Computed values

Ti<sub>2</sub>TaNbN<sub>4</sub> (I4/mmm), S on the N site (next to 1 Nb, 1 Ta and 4 Ti), 1 in every 20 substituted by LDA => electronic density of states near the Fermi level (within about 0.4 eV) 0.436 states/eV per atom
Y<sub>2</sub>RuNi (P4/mmm), La on the Y site, 1 in every 16 substituted by HSE06 => electronic density of states near the Fermi level (within about 0.4 eV) 0.341 states/eV per atom
NbWIrO<sub>9</sub> (P3), neutral native O interstitial, calculated in a cell of 36 atoms by r2SCAN => electronic density of states near the Fermi level (within about 0.4 eV) 0.304 states/eV per atom
MgPtPdAg (Pmmm), neutral Ag on the Pt site, calculated in a cell of 32 atoms by r2SCAN-L => electronic density of states near the Fermi level (within about 0.4 eV) 0.346 states/eV per atom